Within DFT-PBEsol, the Co (0001) surface (No. 191) (film thickness 4.0 Å) is found to have a surface formation energy of 3.1 J/m^2. Experimentally, Co (Fm-3m) has a mean surface energy of 2.282 J/m² (high temperature, near melting point).